Crystal & Space group & System & Method & Result & expt. \\
\hline
tungsten vanadium oxide WVO$_{4}$ & No. 65 & - & LAK & total magnetic moment per atom 0.37 μ_B/atom & - \\
Cd2ZnTe3 & P3m1 & - & HSE06@PBE & computed VBM–CBM gap 1.28 eV & - \\
gamma-WO$_{3}$ & - & - & DFT (PBE) & computed VBM–CBM gap 1.31 eV & band gap = 2.6 eV (n-type) \\
In$_{4}$AlP$_{4}$Bi & No. 8 & - & DFT (PBE) & density 4.954 g/cm3; mean NN distance 2.546 Å; a-axis lattice constant 22.23 Å; b 4.240 Å; cell parameter along the c axis 6.043 Å; conventional-cell β 105.4 deg & - \\
ScIn$_{2}$P$_{2}$Bi & No. 187 & - & DFT-LDA & atomic volume 28.4 Å^3/atom & - \\
AuO2 & Fd-3m & - & MACE-MPA-0 (machine-learned potential) & atomic volume 16.3 Å^3/atom & - \\
Hf$_{2}$ZrGeSi$_{2}$N$_{8}$ & No. 5 & - & DFT (PBEsol) & atomic volume 11.9 Å^3/atom & - \\
WC & Fm-3m & -0.5% biaxial strain in the (110) plane & DFT (PBEsol) & min. optical phonon freq. at Γ (imag. as negative) 420.6 cm-1 & - \\
Ge$_{2}$PBr & - & two-dimensional (2D) nanosheet, isotropic in-plane strain of -2.4% & HSE06 hybrid DFT & electron affinity χ 4.16 eV & - \\
W-Ru-Ir-Co compound WRuIrCo & No. 47 & - & DFT (PBEsol) & min. optical phonon freq. at Γ (imag. as negative) 99.00 cm-1 & - \\
rhombohedral BaTiO$_{3}$ & - & - & DFT-LDA & second-order elastic constant C$_{33}$ 291.5 GPa; second-order elastic constant C$_{44}$ 54.43 GPa; Poisson's ratio from the Hill-averaged bulk and shear moduli 0.290; polycrystalline longitudinal sound velocity 6.183 km/s; polycrystalline transverse sound velocity 3.364 km/s; Debye temperature Θ$_{D}$ from the average sound velocity 482.1 K & BaTiO3 (P4mm): Poisson's ratio = 0.3 (ceramic, poled, 5.55 g/cm3), longitudinal speed of sound = 5.65 km/s (density 5.5 g/cm3), transverse speed of sound = 3.03 km/s (293 K, sample density 5.5 g/cm3) \\
calcite LuBO$_{3}$ & No. 167 & under biaxial strain of -1% in the (0001) plane & r2SCAN meta-GGA & m$_{e}$* 0.49 mₑ & - \\